Σ53 (720)[001] symmetric tilt grain boundary in fcc Rh by r²SCAN -> shortest Rh–Rh interatomic distance 2.39 Å
rhodium aluminide in Pm-3m, fully relaxed (112)[-1-11] shear deformation by r²SCAN -> shortest interatomic distance d(Rh–Rh) at the highest stress for pairs that were neighbours before straining 2.78 Å, d_max(Rh–Rh) at peak stress over the neighbour pairs of the undeformed lattice 3.54 Å, shortest interatomic distance d(Al–Al) at the highest stress for pairs that were neighbours before straining 2.78 Å, d_max(Al–Al) at peak stress over the neighbour pairs of the undeformed lattice 3.54 Å, shortest interatomic distance d(Rh–Al) at the highest stress for pairs that were neighbours before straining 2.54 Å, maximum Rh–Al bond length at peak stress (bonds as defined in the unstrained crystal) 2.74 Å